DFT results

crystal & case & theory & remark & core-level C 1s binding energy (from the vacuum level of the adsorbate-free surface, calibrated to one measured line) [eV] \\
\hline
SiO$_2$ (amorphous, 4.1 surface OH per nm²) & C atom (in a molecule with no bond to the surface; bonded to O and 2 C; one of 2 alike) of intact adsorbed hexafluoroacetylacetone (enol), adsorbate coverage of 0.69 per nm² & HSE06 ΔSCF on r²SCAN+rVV10 geometries & its lab check passed, but had no case like this; one small patch, and a learned potential made the glass; the surface is metastable, as it has a lower form & 293.88 \\